First-principles data

Calculations on a Be atom occupying a Mo lattice site in 2H-MoTe2 [P6_3/mmc, hexagonal] with r2SCAN+rVV10 yield a nearest-neighbour Be–Te distance, charge state -2 of 2.53 Å and a Δr(Be) from the lattice site, q = -2 of 1.32 Å.